Calculated properties

Task: estimate the r2SCAN on HSE06 geometries result for the complex formed by a Ti dopant on a Si site and a P dopant on a Si site (Ti(Si)–P(Si)) in 4H-silicon carbide (4H polytype, charge 0, spin 1/2, on the quasi-cubic site of Si and the quasi-cubic site of Si, about C1 symmetry, nucleus: Si with 4 C at 1.84 to 1.91 Å, 3.02 Å from the atom with the most spin) (remark: the isotropic part lacks core polarization).
Answer: isotropic ²⁹Si hyperfine coupling a -37.4 MHz and axial ²⁹Si hyperfine coupling b (A∥ = a + 2b) -0.74 MHz

Task: estimate the HSE06 result for the complex formed by F in an interstitial position and substitutional S (F(i)–S(Si)) in silicon (charge 0, spin 1/2, about Cs symmetry, nucleus: Si with 4 Si at 2.36 to 2.37 Å, 5.88 Å from the atom with the most spin, mean of 3 alike) (remark: probably depends on the cell's size; sensitive to the k-mesh; the isotropic part lacks core polarization).
Answer: isotropic ²⁹Si hyperfine coupling a -20.3 MHz and axial ²⁹Si hyperfine coupling b (A∥ = a + 2b) -0.30 MHz